Computed values

SevenNet-l3i5 (machine-learned potential) predicts that InSbTe₃ [Immm, #71] has a mean atomic volume of 32.2 Å³ per atom. HSE06@PBE predicts that ordered MoSe₀.₂₅Te₁.₇₅ [Pm, #6] (biaxial ε∥ = -2.4%, (001) plane) has a calculated band-gap energy of 1.05 eV.